formula & symmetry & functional & result \\
\hline
RbBrCl6 & C2/m, monoclinic & r²SCAN+rVV10 & V/N 30.8 Å^3/atom \\
C9H10N4O4 & P-1, triclinic & r²SCAN + SOC & r2SCAN-calculated gap including spin-orbit effects 1.92 eV \\
PuMnF6 & Fm-3m, cubic & HSE06 & computed minimum direct band gap 2.68 eV \\
PuSm2Sr3N6 & C2/m, monoclinic & r2SCAN & total mag. moment w/o 4f contribution 2 μB per formula unit; magnetic polarization J with 4f moments omitted 0.12 T \\